When a Ga atom (bonded to 4 O; 2.96 Å from the defect) at interstitial H (charge -1; as H on metal; nearest metals Zn at 1.6 Å, In at 1.9 Å, Zn at 2.6 Å, Ga at 3.0 Å and In at 3.3 Å) in amorphous InGaZnO4 is calculated with HSE06 on r2SCAN geometries (remark: such values missed their lab check; a learned potential made the glass; usually not the lowest form at this charge), the quadrupole coupling C_Q of ⁷¹Ga is 16.1 MHz.